methylated a-SiO<sub>2</sub> representing SiOCH, with surface densities of 2.8 nm⁻² for Si-CH<sub>3</sub> and 1.4 nm⁻² for OH, reaction OH* + MeSO3H → O3SMe* + H2O (MeSO3H = methanesulfonic acid), surface cell area 1.45 nm²; r2SCAN+rVV10 (remark: one patch of a glass that a learned potential made; the saddle covers only part of the step; the slab may have a lower form); q<sub>Bader</sub> of the reacting Si atom at the transition state 3.35 e; q<sub>Bader</sub> of the reacting H atom at the transition state 0.64 e